Calculated properties

Task: estimate the RPBE//rev-vdW-DF2 result for the reaction CCHCH(O)CHCC* + O* → CCHCH(O)CCC* + OH* on the Ru(10-11) surface (remark: not checked against measurements).
Answer: reaction energy relative to isolated adsorbed species, without coadsorbate interactions 0.90 eV